compound; space group; case; functional; remark; result
Li2TlICl2; I-42m, tetragonal; -; rMS-RPBEl; -; hole mass (harmonic mean over directions) 1.364 m_e
PbZn2O3; Immm, orthorhombic; -; PBEsol+U; -; hole mass (harmonic mean over directions) 0.612 m_e
BaCaAl4Se4Te4; C222, orthorhombic; -; EV93; -; hole mass (harmonic mean over directions) 0.689 m_e
C7H6N4O; P-1, triclinic; -; r2SCAN+D3(BJ); -; hole mass (harmonic mean over directions) 4.612 m_e
Pb3Zn2S5; I4/mmm, tetragonal; -; PBEsol; -; hole mass (harmonic mean over directions) 0.333 m_e
KCaSbBr2Cl4; C2, monoclinic; -; SCAN+rVV10; doubtful; hole mass (harmonic mean over directions) 3.107 m_e
Cs4Rb4ZnHgBi4; C2/m, monoclinic; at 1.5 GPa; r²SCAN; doubtful; hole mass (harmonic mean over directions) 1.088 m_e
YScCu2O4; P-3m1; -2.4% biaxial strain in the (0001) plane; TASK; doubtful; hole mass (harmonic mean over directions) 6.282 m_e
CAuClSe; Cmcm, orthorhombic; -0.5% biaxial strain parallel to (010); rVV10; -; "hole mass (harmonic mean over directions) 1.055 m_e; energy relative to the unstrained cell 0.085 meV/atom; mean in-plane stress, positive in tension -0.097 GPa"
chalcopyrite MgGeAs2; -; at 0.5 GPa; r²SCAN; -; hole mass (harmonic mean over directions) 0.199 m_e
HP1-SiS2; -; [010]–[100] shear strain: +3.6%; TASK; -; hole mass (harmonic mean over directions) 1.932 m_e
BaCaScNbO6; R3, rhombohedral; -; r²SCAN; -; hole mass (harmonic mean over directions) 3.249 m_e
C32H22CuN8O4S4; P1, triclinic; at 4 GPa; r2SCAN+D3(BJ); doubtful; hole mass (harmonic mean over directions) 1.990 m_e
Cs2LiNF6; Fm-3m; at 3 GPa; LDA; doubtful; hole mass (harmonic mean over directions) 4.029 m_e
LiNCO; R-3; -; r²SCAN; -; hole mass (harmonic mean over directions) 2.921 m_e
KRb3Na2Ir2Br12; Cm, monoclinic; -; r²SCAN; doubtful; hole mass (harmonic mean over directions) 2.646 m_e
C11H24Cl6In2Te2; P-1, triclinic; -; mBEEF; -; hole mass (harmonic mean over directions) 4.140 m_e
ScAgSe2; P-3m1, trigonal; +2.25% biaxial (10-10) strain at constant perpendicular cell length; PBEsol; -; "hole mass (harmonic mean over directions) 0.254 m_e; energy relative to the unstrained cell 9.994 meV/atom; mean in-plane stress, positive in tension 3.446 GPa"
MnPdO4; P21/c, monoclinic; -; r²SCAN; -; "hole mass (harmonic mean over directions) 3.744 m_e; largest spin moment on one atom 2.713 μB"
tetragonal LaVO4; I41/amd, tetragonal; +2% strain along the [100] axis, no transverse cell relaxation; TPSS; doubtful; hole mass (harmonic mean over directions) 1.559 m_e
LaBi2O4Cl; P4/mmm, tetragonal; +1% biaxial (001) strain at constant perpendicular cell length; PBEsol; -; "hole mass (harmonic mean over directions) 1.062 m_e; median energy of the optical transitions 5.921 eV; energy relative to the unstrained cell 2.180 meV/atom; mean in-plane stress, positive in tension 2.290 GPa"
Al6AsN5; P31m, trigonal; -; HSE06; doubtful; hole mass (harmonic mean over directions) 1.588 m_e
n-butane (C4H10); -; -; r2SCAN+D3(BJ); doubtful; hole mass (harmonic mean over directions) 3.332 m_e
NaPb4Ta3O12; Im-3m, cubic; lattice parameters set to NaBa4Ta3O12 values; PBEsol; doubtful; hole mass (harmonic mean over directions) 0.625 m_e